We ran r²SCAN on Ni₁₂VZn₃ (P4/mmm, tetragonal) and found that its V 3d PDOS at EF (states/eV/V atom) is 0.43, its Ni 3d PDOS at EF (states/eV/Ni atom) is 0.62 and its Zn 3d PDOS at EF (states/eV/Zn atom) is 0.018.
We ran r²SCAN on Hf₂Ni₂Zr (P4/mbm, tetragonal) and found that its average volume per atom is 17.3 Å³ per atom.
When CsGaSbH (P3m1) is calculated with r²SCAN+rVV10, the effective mass of holes in the a–b plane is 0.28 m0 and the mh* (∥ c) is 15 m0.
When CaMnNaO₄ (Cmcm, orthorhombic) is calculated with HSE06, the calculated minimum direct band gap is 3.75 eV.
We ran r²SCAN+rVV10 shifted to the HSE06 gap on C7H5AlCl2O2 (P-1) and found that its direct absorption edge (α = 1 μm⁻¹) is 4.13 eV, its calculated absorption onset relative to the band gap is 0.04 eV, its direct absorption edge (α = 10 μm⁻¹) is 4.15 eV, its direct absorption coefficient at 589 nm is 0.00 per μm and its maximum theoretical PV efficiency for a 0.5-micrometer-thick absorber (direct absorption only) is 0.0 %.
When Al₃Cu₂Hf₃ (Cmcm, orthorhombic) is calculated with r²SCAN, the average volume per atom is 16.9 Å³ per atom.
When AlSrZn (P6̄m2, hexagonal) is calculated with r²SCAN, the imaginary part of the interband dielectric function at 3 eV is 10 and the imaginary part of the interband dielectric function at 5 eV is 4.1.
We ran HSE06 on Ba₃MgO₉Sn₂ (P3̄m1, trigonal) and found that its magnitude of the largest O magnetic moment within atomic spheres is 0.33 μ_B.
We ran r²SCAN on Ca₇N₆Rh (Ibam, orthorhombic) and found that its formation enthalpy is -0.77 eV/atom.
We ran r²SCAN on AlCuPdSr (R3m, rhombohedral) and found that its Sr 4d PDOS at EF (states/eV/Sr atom) is 0.37, its Pd 4d PDOS at EF (states/eV/Pd atom) is 0.19, its Cu 3d PDOS at EF (states/eV/Cu atom) is 0.093 and its Al 3p PDOS at EF (states/eV/Al atom) is 0.81.
When Ag₂F₅Pd (C2/c, monoclinic) is calculated with r²SCAN, the electron effective mass mn* (density of states) is 11 m0, the effective conduction band density of states (300 K) is 9.6e+20 cm^-3, the CB1–CB2 separation within the CBM spin channel is 0.15 eV, the valence-band hole effective mass is 1.5 m0, the density-of-states mass md* for holes is 6.8 m0 and the valence-band effective DOS at 300 K is 4.5e+20 cm^-3.
When CuF₅Rh (C2/c, monoclinic) is calculated with r²SCAN+U+rVV10, the energy above the hull (EAH) is 134 meV per atom and the density is 5.03 g/cm^3.
We ran r²SCAN on Zr2Al5Si (Pbam) and found that its maximum ρλ over the transport axes is 11.7 ×10⁻¹⁶ Ω m².
When IO₆RbTi (P312, trigonal) is calculated with r²SCAN, the mean Bader effective charge QB of Rb is 0.92 e, the mean Bader effective charge QB of Ti is 2.35 e, the mean Bader effective charge QB of I is 3.62 e and the mean Bader effective charge QB of O is -1.15 e.
When F₆NaOsTl (P312, trigonal) is calculated with r²SCAN, the closest Os–F contact distance is 1.95 angstrom, the closest Na–F contact distance is 2.30 angstrom and the closest Tl–F contact distance is 2.78 angstrom.
When Au₈GeSn₂ (C2/m, monoclinic) is calculated with r²SCAN, the average Bader volume per Au atom is 21.3 Å^3, the average Bader volume per Sn atom is 20.0 Å^3 and the average Bader volume per Ge atom is 15.6 Å^3.
When FeGaIrRu (F4̄3m, cubic) is calculated with r²SCAN, the L* is 79, the CIELAB red-green coordinate a* is 2, the colour coordinate b* is -5 and the CIELAB chroma C* is 6.
We ran r²SCAN on Ge₂NiPd (Pmc2₁, orthorhombic) and found that its Ni 3d PDOS at EF (states/eV/Ni atom) is 0.32, its Pd 4d PDOS at EF (states/eV/Pd atom) is 0.17, its Ge 4s PDOS at EF (states/eV/Ge atom) is 0.062 and its Ge 4p PDOS at EF (states/eV/Ge atom) is 0.22.
When C₇H₁₆N₂O (P2₁2₁2, orthorhombic) is calculated with HSE06, the calculated E_gap is 6.29 eV.
When Ag₂NiSc₆ (Amm2, orthorhombic) is calculated with r²SCAN, the mean Bader effective charge QB of Sc is 1.21 e, the mean Bader effective charge QB of Ni is -2.89 e and the mean Bader effective charge QB of Ag is -2.19 e.
When CdCl₄Pb (C2/m, monoclinic) is calculated with r²SCAN+rVV10, the calculated minimum direct band gap is 4.13 eV and the calculated band-gap energy (incl. SOC) is 3.41 eV.
When Ga₃La₂Zn₆ (P6̄2m, hexagonal) is calculated with r²SCAN, the bulk modulus is 74 GPa.
We ran r²SCAN+rVV10 on C₂₄H₁₈N₆ (P1̄, triclinic) and found that its electron mass 6° off the a-axis is 0.34 m0, its electron effective mass at 15° from the normal to the ac plane is 2.9 m0 and its effective mass of electrons along the ab-plane normal is 31 m0.
When Br₃CrH₉N₃ (P1̄, triclinic) is calculated with r²SCAN+U+rVV10, the calculated minimum direct band gap is 2.60 eV.